{"compound": "hexagonal wurtzite GaN", "system": "(0001) film at +2% biaxial strain, lowest unconstrained path found for polarization reversal in 48 formula units", "method": "HSE06 on r2SCAN+rVV10 geometries", "calculated band gap (at the transition state) [eV]": 2.89}
{"compound": "tetragonal (P42/nmc) Hf0.5Zr0.5O2 co-doped with Gd on 3.12% and Ga on 3.12% of the cation sites, with compensating vacancies on 1.56% of the O sites", "system": "stress-free, one quasi-random Hf15Zr15GdGaO63 cell", "method": "HSE06", "remark": "not checked against measurements; the tetragonal cell is distorted, and is tetragonal only on average; 4f levels left out", "calculated band gap (counting any defect levels) [eV]": 5.76}
{"compound": "zinc blende GaN doped with 16.7% Sc on the cation sites", "system": "stress-free, one quasi-random Ga40Sc8N48 cell", "method": "r²SCAN", "remark": "the same calculation in HSE06 missed its lab check", "calculated band gap (counting any defect levels) [eV]": 2.63}
{"compound": "stack of 5 WSe2 monolayers arranged as AbA BaB AcA BaB AbA", "system": "sites lettered from the bottom, anions in capitals", "method": "HSE06 on r2SCAN+rVV10 geometries", "remark": "not checked against measurements", "calculated band gap [eV]": 1.63}
{"compound": "monoclinic (P21/c) HfO2 with La on 6.25% of the cation sites, Gd on 6.25% of the cation sites and compensating vacancies on 3.12% of the O sites", "system": "stress-free, one quasi-random Hf28La2Gd2O62 cell", "method": "HSE06", "remark": "not checked against measurements; 4f levels left out", "calculated band gap (counting any defect levels) [eV]": 5.08}
{"compound": "wurtzite AlN with In on 8.33% of the cation sites", "system": "(0001) film at -3% biaxial strain, one quasi-random Al44In4N48 cell", "method": "r2SCAN+rVV10", "remark": "the same calculation in HSE06 missed its lab check", "calculated band gap (counting any defect levels) [eV]": 4.26}
{"compound": "bilayer of WSSe (Se-W-S from the bottom) on WSSe (S-W-Se from the bottom) in AbA CbC stacking", "system": "sites lettered from the bottom, anions in capitals", "method": "rev-vdW-DF2", "remark": "not checked against measurements", "calculated band gap [eV]": 1.49}
{"compound": "wurtzite-type ZnO with lithium substituted on 25% and scandium on 25% of the cation sites", "system": "stress-free, one quasi-random Zn24Li12Sc12O48 cell", "method": "HSE06 on r2SCAN+rVV10 geometries", "remark": "this method missed its lab check", "calculated band gap (counting any defect levels) [eV]": 3.09}